Computed values

Calculations on ordered Hf0.25Zr0.75O2 (P-42m, #111) (-3% (110) biaxial strain) with RPBE yield a mean clamped-ion dielectric constant of 5.466 and a static refractive index n(0) averaged over directions of 2.338.

Calculations on ordered MoS0.25Se1.75 (Pm, #6) (uniaxially strained by -2.4% along [100]) with GFN1-xTB (tight binding) (remark: doubtful: it relaxed to a cell whose proportions differ from the given one's by over 8%) yield an atomic volume of 19.6 Å3/atom.

Calculations on NbAlO4 (P2_1/c, #14) (under 9 GPa pressure) with GW (G0W0 from PBE) yield a calculated band-gap energy of 2.76 eV.

With DFT (PBEsol), we obtain for Hf4AuAgAl6 (C2/m) an atomic volume of 17.1 Å3/atom.

With DFT (r2SCAN), we obtain for Sn2Cs2Cl3Br3 (Pmm2, #25) (+2.4% biaxial strain in (001), no Poisson relaxation) a ⟨dNN⟩ of 2.950 Å, a smallest first-neighbour distance of bromine of 2.754 Å and a longest Br–neighbour distance in the first coordination sphere of 3.212 Å.

Calculations on AlTlSiO4 (P6_3, #173) with DFT (PBE) (remark: doubtful) yield an electron effective mass m* of 0.76 m_e.

Calculations on VTiO4 (C2/c, #15) with DFT (r2SCAN) (remark: doubtful: it includes the strain energy of another functional's geometry) yield a ΔHf of -2.94 eV/atom.

With DFT (PBE), we obtain for La2LuAlO6 (C2/m) a calculated band-gap energy of 3.80 eV.

Calculations on CuCoFe2 (Cmmm, #65) with DFT (PBE) yield an atomic volume of 11.6 Å3/atom.

With DFT (PBEsol), we obtain for ordered NiGe0.5Si0.5 (P2_1/m, #11) (+1.6% (100) biaxial strain) an atomic volume of 12.7 Å3/atom.

Calculations on Mg3P2 (P-3m1) with vdW-DF-C09 yield a min. optical phonon freq. at Γ (imag. as negative) of 171.3 cm^-1.

With DFT (LDA), we obtain for VMoS2Se2 (P-6m2, #187) a density of states within about 0.2 eV of the Fermi energy of 0.567 states/eV per atom and a maximum spin magnetic moment on a single atom of 0.000 μ_B.